[r2SCAN+rVV10] BiSnGeO5 in P4/mmm: crystallographic density D_x = 6.78 g/cm³, formation energy ΔE_cp relative to the most competing phases = 317 meV atom⁻¹, E_coh per atom = 4.47 eV atom⁻¹, DOS at the Fermi level = 0.09 per eV per atom